Calculated properties

Q: What does HSE give for Sn$_2$AuCu$_4$Ag (Amm2)?
A: The density of states N(E) averaged over approximately E$_F$ ± 0.4 eV is 0.214 states/eV per atom.

Q: What does HISS give for the (1 1 0) facet of NaCl-type ScSe (film 3.8 angstroms in thickness)?
A: The density of states N(E) averaged over approximately E$_F$ ± 0.2 eV is 0.628 states/eV per atom.

Q: What does MACE-MPA-0 (machine-learned potential) give for MoTaHf$_2$Ge$_2$ (Pmc2$_1$)?
A: The volume is 17.6 Å³ per atom.

Task: estimate the LDA result for W incorporated on the Mo sublattice (W$_{Mo}$) (8-fold site) in Mo$_4$Ta (I4/mmm) (site fraction 1/20) (remark: doubtful: it includes the strain energy of another functional's geometry).
Answer: substitution energy -0.02 eV

Task: estimate the HSE result for the (1 0 0) facet of ordered GaP$_{0.4}$Sb$_{0.6}$ (Imm2) (film 4.1 angstroms in thickness).
Answer: CBM depth below vacuum 3.55 eV

Q: What does HSE12 give for the (100) surface of Cs5AuBr4 (I4/mmm) (10.2 Å film)?
A: The VBM depth below vacuum is 4.69 eV.

In the lab, undoped TiS2 (C6, P-3m1) shows an optical gap of 0.7 eV (298 K, Ti1+xS2, x near 0).
Task: estimate the B1WC result for Hf substituting for Ti in 1T-TiS2 (P-3m1) (1 in 9).
Answer: calculated widest band gap in the vicinity of the Fermi level 0.764 eV and calculated energy of the lowest unoccupied state relative to the highest occupied state 0.764 eV

Q: What does r²SCAN give for Pd substituting for Ni (next to 6 Pt and 3 Y) in YPtNi (P31m) (1 in 9)?
A: The density of states N(E) averaged over approximately E$_F$ ± 0.4 eV is 0.620 states/eV per atom.